Simulation summary

| Formula | System | Method | Remark | Calculated mean energy of the majority-spin Pb s level in the gap (above the valence band edge) [eV] | Calculated bottom of the majority-spin Pb s level in the gap (above the valence band edge) [eV] | Calculated top of the majority-spin Pb s level in the gap (above the valence band edge) [eV] | Filling of the majority-spin Pb s level in the gap [%] | Share on Pb of the majority-spin Pb s level in the gap [%] |
|---|---|---|---|---|---|---|---|---|
| GaN (P63mc) with Pb on 1.39% of the Ga sites (6.1×10²⁰ cm⁻³) | periodic array of neutral dopants, at the undoped r2SCAN lattice, no spin-orbit coupling | LAK on r²SCAN geometries | not checked against measurements | 2.00 | 1.83 | 2.04 | 100 | 31 |